PbMg(BO3)2 (R-3) by r²SCAN => electronic permittivity by r2SCAN 3.83
YOI (P4/nmm) by r²SCAN => electronic permittivity by r2SCAN 4.38
calcium vanadium oxide (CaV2O6) (C2/m) by r²SCAN => electronic permittivity by r2SCAN 3.74
thallium bismuth chloride (TlBiCl6) (C2/m) by r²SCAN => electronic permittivity by r2SCAN 4.74
BiPO4 (I41/a) by r²SCAN => electronic permittivity by r2SCAN 4.54
CdI2-type MgI2 (P-3m1) by r²SCAN => electronic permittivity by r2SCAN 3.95
Rb2P2S6 (Immm) by r²SCAN => electronic permittivity by r2SCAN 3.86
sodium hafnium bromide (Na2HfBr6) (R-3) by r²SCAN => electronic permittivity by r2SCAN 3.27